Task: estimate the r²SCAN, with a core hole result for NiSbZr in No. 62.
Answer: average Ni 2p3/2 core-electron binding energy (CEBE) in the core-hole approach 852.56 eV and range of Ni 2p3/2 core-level binding energies across sites 0.00 eV